Calculated properties

r²SCAN on r²SCAN+rVV10 geometries gives reacted AlHMe2 (split into C2H6Al (on Ru) and H (on Ru)) on bare RuAl(110) (coverage 1.00 per nm²) (remark: other products may be lower) a work function with the adsorbate of 4.44 eV.
r²SCAN on r²SCAN+rVV10 geometries predicts that intact adsorbed O2 on bare Ir(111) (coverage 0.98 per nm²) has a work function with the adsorbate of 5.80 eV.
r²SCAN on r²SCAN+rVV10 geometries predicts that intact adsorbed Al(NMe2)3 on bare Ru(0001) (coverage 0.99 per nm²) has a work function with the adsorbate of 3.24 eV.
r²SCAN on r²SCAN+rVV10 geometries predicts that reacted GeH4 (split into GeH (on W) and 3 × H (on W)) on bare (110)-oriented tungsten surface (adsorbate coverage of 0.88 per nm²) (remark: other products may be lower) has a work function with the adsorbate of 4.77 eV.